Calculated properties

| Crystal | Symmetry | Functional | Remark | Formation energy from the elements [eV/atom] | experimental value |
|---|---|---|---|---|---|
| Lu2CuO4 | Cmce | GGA-PBEsol | - | -2.6 | - |
| GeSb2SeTe3 | R3m | HSE06 hybrid DFT | doubtful: it includes the strain energy of another functional's geometry | -0.1 | - |
| BaMoO4 | I41/amd | r2SCAN meta-GGA | - | -2.8 | BaMoO4 (I41/a): formation enthalpy = -1548 kJ/mol, or -2.674 eV/atom |
| MoSi2-type AlAu2 | I4/mmm | r2SCAN meta-GGA | - | -0.3 | AlAu2 (phase not stated): formation enthalpy = -25 kcal/mol (298 K) |
| MnIn4 | Im-3m | r2SCAN meta-GGA | - | 0.0 | - |
| ZnZrPbO5 | P-1 | r2SCAN meta-GGA | - | -2.1 | - |
| Ta3Te4 | P63/m | PET-MAD-S 1.6 (machine-learned potential) | - | -0.4 | - |
| MoIr2Ga | P4/mmm | BEEF-vdW | - | -0.4 | - |
| Ba4La2AlInO2 | I4/mmm | HSE06 hybrid DFT | - | -1.2 | - |
| MgZrIrNi | F-43m | DFT-LDA | - | -0.6 | - |
| Cu2CdGeTeSSe2 | Cm | rev-vdW-DF2 | - | -0.3 | - |
| Hf4S2Se5Te | P3m1 | rVV10 | - | -1.3 | - |